When Au2Fe (space group No. 139) is calculated with r2SCAN, the field gradient Vzz (Au) is 3.10 ×10²¹ V/m², the field gradient's asymmetry (Au) is 0.00, the quadrupole coupling size (Au) is 41.0 MHz and the highest NQR line (Au) is 20.5 MHz.

We ran r2SCAN+rVV10 on Cl4F6Ir (space group No. 14) and found that its field gradient Vzz (Ir) is -6.56 ×10²¹ V/m², its field gradient's asymmetry (Ir) is 0.42, its quadrupole coupling size (Ir) is 129 MHz and its highest NQR line (Ir) is 66.6 MHz.

We ran r2SCAN on Hf4IrRh5 (space group No. 12) and found that its field gradient Vzz (Ir) is -21.9 ×10²¹ V/m², its field gradient's asymmetry (Ir) is 0.97, its quadrupole coupling size (Ir) is 433 MHz and its highest NQR line (Ir) is 248 MHz.

When C17H19IrOS (space group No. 2) is calculated with r2SCAN+rVV10, the field gradient Vzz (Ir) is -24.2 ×10²¹ V/m², the field gradient's asymmetry (Ir) is 0.91, the quadrupole coupling size (Ir) is 478 MHz, the highest NQR line (Ir) is 270 MHz and the field gradient's asymmetry (O) is 0.16.

When AlAuPdPt (space group No. 99) is calculated with r2SCAN, the field gradient Vzz (Pt) is 7.56 ×10²¹ V/m² and the field gradient's asymmetry (Pt) is 0.00.

We ran r2SCAN+rVV10 on PuSnBr5 (space group P-1) and found that its field gradient Vzz (Sn) is -6.77 ×10²¹ V/m² and its field gradient's asymmetry (Sn) is 0.28.

When Au2MgPt (space group No. 123) is calculated with r2SCAN, the field gradient Vzz (Au) is 15.4 ×10²¹ V/m², the field gradient's asymmetry (Au) is 0.70, the quadrupole coupling size (Au) is 204 MHz and the highest NQR line (Au) is 110 MHz.

We ran r2SCAN on Au2SbTb5 (space group No. 140) and found that its field gradient Vzz (Au) is -15.0 ×10²¹ V/m², its field gradient's asymmetry (Au) is 0.81, its quadrupole coupling size (Au) is 198 MHz and its highest NQR line (Au) is 110 MHz.